Computed values

Q: What does r²SCAN give for ZrTiGe2Si2 in C2?
A: The theoretical band gap is 0.0 eV.